DFT results

formula	symmetry	case	functional	surface energy σ [J/m^2]
TaNi<sub>2</sub>Ir(001) slab	I4/mmm, no. 139	spin-paired calculation	DFT-r2SCAN	2.72
Ti<sub>3</sub>BN(60-1) slab	C2/m, no. 12	-	DFT-r2SCAN	2.54
Ba<sub>3</sub>Nb<sub>2</sub>O<sub>7</sub>(001) slab	I4/mmm, no. 139	-	DFT-r2SCAN	0.51
YB<sub>4</sub>(211) slab	P4/mbm, no. 127	-	DFT-r2SCAN	2.17
Ca<sub>2</sub>Pd<sub>6</sub>B(110) slab	Fm-3m, no. 225	-	DFT-r2SCAN	1.49
Na7Mg8CdOF23	Pm	(010) surface	r²SCAN+rVV10	0.76
VTc<sub>2</sub>Sb(110) slab	Fm-3m, no. 225	-	r²SCAN+rVV10	2.30
RbMnZnAs<sub>2</sub>(001) slab	Pnma, no. 62	-	DFT-r2SCAN	0.37
NaZr<sub>2</sub>N<sub>3</sub>(213) slab	I4/mmm, no. 139	-	DFT-r2SCAN	1.47
Ca3IrO6	R-3	(11-20) surface	DFT-r2SCAN	1.09
YPd<sub>4</sub>AgHg(110) slab	I-4m2, no. 119	-	DFT-r2SCAN	1.14
Ba<sub>3</sub>AgTeO<sub>6</sub>F(001) slab	P2<sub>1</sub>/m, no. 11	-	DFT-r2SCAN	0.42